Computed values

formula	space group	method	volume [A^3/atom]
Mg13NbV6F40	Pmmm	r²SCAN+U	12
UTaN$_{3}$	Pnma, orthorhombic	r2SCAN	12
BiHfS$_{3}$Cl	Pnma, orthorhombic	r²SCAN+rVV10	25
V48Ga15BC15O	P1	r2SCAN	12
CaHf(BO3)2	R-3	r2SCAN	11
Sr3Y8CrF32	Pm	r²SCAN0	13
ordered InAs$_{0.25}$P$_{0.75}$	P-43m, cubic	HSE06+D3	25
Be7O6S	R3	r²SCAN+rVV10	8